Computed values

## Li2HfF6 (P-31m)
DFT (PBE) results
remark: doubtful
electron effective mass: 4.20 m_0

## IrIn2 (Fddd), +0.8% biaxial strain in the (010) plane
DFT (PBE) results
DOS within ~0.4 eV of EF: 0.552 states/eV per atom
strain energy Es: 1.383 meV atom⁻¹
direction-averaged in-plane stress σip (positive for tension): 1.395 GPa

## LaIr3B2 (P6/mmm)
DFT (PBEsol) results
ΔEf: -0.66 eV per atom

## CsCuSe2 (Cmcm)
HSE03 results
computed Eg: 1.12 eV